In3AlS6 [I41/amd] by r²SCAN+rVV10 -> net magnetic moment 0.00 μB/atom
KBa15NpW7O40 [Cm, No. 8], start: r²SCAN by GW (G₀W₀@r²SCAN) -> theoretical band gap 3.84 eV